Calculated properties

* CsAlBiH (space group P3m1, no. 156): SevenNet-l3i5 (machine-learned potential) elastic stiffness c44 7.45 GPa, Poisson's ratio (Voigt–Reuss–Hill average) 0.274, longitudinal sound velocity vl (polycrystalline) 2.190 km s⁻¹, transverse elastic wave velocity in the polycrystal 1.221 km s⁻¹, ΘD (elastic) 127.8 K
* ordered Na₀.₅Li₀.₅In₀.₅Ga₀.₅S₂ (space group I4̄, no. 82): DFT-r2SCAN elastic stiffness c44 23.46 GPa, maximum zone-centre vibrational frequency of the computational cell 350.9 cm⁻¹, Poisson's ratio (Voigt–Reuss–Hill average) 0.346, longitudinal sound velocity vl (polycrystalline) 4.465 km s⁻¹, transverse elastic wave velocity in the polycrystal 2.165 km s⁻¹, ΘD (elastic) 252.8 K
* Mg4Zn3NiO8 (space group P3m1): rigid-ion Morse (force field) elastic stiffness c44 40.82 GPa, maximum zone-centre vibrational frequency of the computational cell 639.7 cm⁻¹, Poisson's ratio (Voigt–Reuss–Hill average) 0.384, longitudinal sound velocity vl (polycrystalline) 6.494 km s⁻¹, transverse elastic wave velocity in the polycrystal 2.815 km s⁻¹, ΘD (elastic) 415.0 K
* Zr₄PtCu (space group I422, no. 97): PET-MAD-S 1.6 (machine-learned potential) elastic stiffness c44 41.01 GPa, Poisson's ratio (Voigt–Reuss–Hill average) 0.385, longitudinal sound velocity vl (polycrystalline) 4.050 km s⁻¹, transverse elastic wave velocity in the polycrystal 1.754 km s⁻¹, ΘD (elastic) 218.1 K
* Zr₆MoRh (space group I4/mmm, no. 139): PET-OMAD-S (machine-learned potential) elastic stiffness c44 41.14 GPa, Poisson's ratio (Voigt–Reuss–Hill average) 0.340, longitudinal sound velocity vl (polycrystalline) 4.393 km s⁻¹, transverse elastic wave velocity in the polycrystal 2.161 km s⁻¹, ΘD (elastic) 267.3 K
* Ta₅Mo₂ (space group I4/mmm, no. 139): EAM (force field) elastic stiffness c44 92.15 GPa, Poisson's ratio (Voigt–Reuss–Hill average) 0.334, longitudinal sound velocity vl (polycrystalline) 4.513 km s⁻¹, transverse elastic wave velocity in the polycrystal 2.251 km s⁻¹, ΘD (elastic) 291.0 K
* AgHg2AlTe4 (space group I-42m): PET-MAD-S 1.6 (machine-learned potential) elastic stiffness c44 19.44 GPa, Poisson's ratio (Voigt–Reuss–Hill average) 0.358
* Ag₂HgGeSe₄ (space group I4̄2m, no. 121): SevenNet-0 (machine-learned potential) elastic stiffness c44 10.75 GPa, Poisson's ratio (Voigt–Reuss–Hill average) 0.408, longitudinal sound velocity vl (polycrystalline) 3.059 km s⁻¹, transverse elastic wave velocity in the polycrystal 1.207 km s⁻¹, ΘD (elastic) 134.5 K
* ordered In₀.₆Ga₀.₄P₀.₂Sb₀.₈ (space group R3m, no. 160): MACE-MPA-0 (machine-learned potential) elastic stiffness c44 17.48 GPa, Poisson's ratio (Voigt–Reuss–Hill average) 0.303, hardness (Vickers, empirical estimate) 3.078 GPa, longitudinal sound velocity vl (polycrystalline) 3.716 km s⁻¹, transverse elastic wave velocity in the polycrystal 1.974 km s⁻¹, ΘD (elastic) 207.3 K
* KLiMnCl₆ (space group P312, no. 149): PET-OMat-S (machine-learned potential) elastic stiffness c44 6.55 GPa, Poisson's ratio (Voigt–Reuss–Hill average) 0.297, longitudinal sound velocity vl (polycrystalline) 3.248 km s⁻¹, transverse elastic wave velocity in the polycrystal 1.747 km s⁻¹, ΘD (elastic) 193.0 K
* VMo2CrN4 (space group P-6m2): MACE-MPA-0 (machine-learned potential) elastic stiffness c44 166.8 GPa, Poisson's ratio (Voigt–Reuss–Hill average) 0.293, longitudinal sound velocity vl (polycrystalline) 8.939 km s⁻¹, transverse elastic wave velocity in the polycrystal 4.838 km s⁻¹, ΘD (elastic) 764.5 K
* WPt₈ (space group I4/mmm, no. 139): EAM (force field) elastic stiffness c44 64.70 GPa, Poisson's ratio (Voigt–Reuss–Hill average) 0.405, longitudinal sound velocity vl (polycrystalline) 3.863 km s⁻¹, transverse elastic wave velocity in the polycrystal 1.541 km s⁻¹, ΘD (elastic) 209.2 K
* V₂MoPd (space group P4/mmm, no. 123): PET-OMAD-S (machine-learned potential) elastic stiffness c44 70.92 GPa, Poisson's ratio (Voigt–Reuss–Hill average) 0.342, longitudinal sound velocity vl (polycrystalline) 5.781 km s⁻¹, transverse elastic wave velocity in the polycrystal 2.831 km s⁻¹, ΘD (elastic) 392.9 K
* LiNbO3-type ZnSnO₃: DFT-r2SCAN elastic stiffness c44 78.53 GPa, Poisson's ratio (Voigt–Reuss–Hill average) 0.311, longitudinal sound velocity vl (polycrystalline) 6.692 km s⁻¹, transverse elastic wave velocity in the polycrystal 3.505 km s⁻¹, ΘD (elastic) 521.1 K
* TaNbC2 (space group I41/amd): PET-OMAD-S (machine-learned potential) elastic stiffness c44 100.4 GPa, Poisson's ratio (Voigt–Reuss–Hill average) 0.289, longitudinal sound velocity vl (polycrystalline) 6.523 km s⁻¹, transverse elastic wave velocity in the polycrystal 3.554 km s⁻¹, ΘD (elastic) 531.0 K
* LiAgSc₂Se₄ (space group I4̄, no. 82): PET-OMAD-S (machine-learned potential) elastic stiffness c44 11.07 GPa, maximum zone-centre vibrational frequency of the computational cell 310.8 cm⁻¹, Poisson's ratio (Voigt–Reuss–Hill average) 0.401, longitudinal sound velocity vl (polycrystalline) 3.513 km s⁻¹, transverse elastic wave velocity in the polycrystal 1.427 km s⁻¹, ΘD (elastic) 162.1 K
* Ti3Mo2 (space group R-3m): MACE-MPA-0 (machine-learned potential) elastic stiffness c44 49.11 GPa, Poisson's ratio (Voigt–Reuss–Hill average) 0.346, longitudinal sound velocity vl (polycrystalline) 5.592 km s⁻¹, transverse elastic wave velocity in the polycrystal 2.716 km s⁻¹, ΘD (elastic) 359.2 K [experimental value: Ti0.6Mo0.4 (alloy, bcc (β), Im-3m): Debye temperature = 365 K (calorimetric, low-temperature specific heat)]
* Co2Ag (space group P-3m1): EAM (force field) elastic stiffness c44 46.05 GPa, Poisson's ratio (Voigt–Reuss–Hill average) 0.349, longitudinal sound velocity vl (polycrystalline) 4.803 km s⁻¹, transverse elastic wave velocity in the polycrystal 2.311 km s⁻¹, ΘD (elastic) 326.6 K
* Hf₂PdNiSi₂ (space group R3m, no. 160): MACE-MPA-0 (machine-learned potential) elastic stiffness c44 55.39 GPa, Poisson's ratio (Voigt–Reuss–Hill average) 0.338, longitudinal sound velocity vl (polycrystalline) 4.955 km s⁻¹, transverse elastic wave velocity in the polycrystal 2.451 km s⁻¹, ΘD (elastic) 317.1 K
* MgNbCo2 (space group P4/mmm): SevenNet-l3i5 (machine-learned potential) elastic stiffness c44 45.87 GPa, Poisson's ratio (Voigt–Reuss–Hill average) 0.408, longitudinal sound velocity vl (polycrystalline) 4.620 km s⁻¹, transverse elastic wave velocity in the polycrystal 1.824 km s⁻¹, ΘD (elastic) 252.3 K
* TaMoN₂ (space group P3̄m1, no. 164): MACE-MPA-0 (machine-learned potential) elastic stiffness c44 141.9 GPa, Poisson's ratio (Voigt–Reuss–Hill average) 0.314, longitudinal sound velocity vl (polycrystalline) 7.017 km s⁻¹, transverse elastic wave velocity in the polycrystal 3.657 km s⁻¹, ΘD (elastic) 555.9 K
* HfTiNbSn (space group P4mm, no. 99): PET-OMat-S (machine-learned potential) elastic stiffness c44 65.95 GPa, Poisson's ratio (Voigt–Reuss–Hill average) 0.324, longitudinal sound velocity vl (polycrystalline) 4.430 km s⁻¹, transverse elastic wave velocity in the polycrystal 2.262 km s⁻¹, ΘD (elastic) 279.2 K
* CaIn₂Ir₄Ge₄ (space group I4̄2m, no. 121): PET-OMAD-S (machine-learned potential) elastic stiffness c44 81.02 GPa, Poisson's ratio (Voigt–Reuss–Hill average) 0.306, longitudinal sound velocity vl (polycrystalline) 4.659 km s⁻¹, transverse elastic wave velocity in the polycrystal 2.463 km s⁻¹, ΘD (elastic) 308.3 K
* Ti₆RuFe (space group I4/mmm, no. 139): PET-OMat-S (machine-learned potential) elastic stiffness c44 58.52 GPa, Poisson's ratio (Voigt–Reuss–Hill average) 0.308, longitudinal sound velocity vl (polycrystalline) 5.958 km s⁻¹, transverse elastic wave velocity in the polycrystal 3.138 km s⁻¹, ΘD (elastic) 419.3 K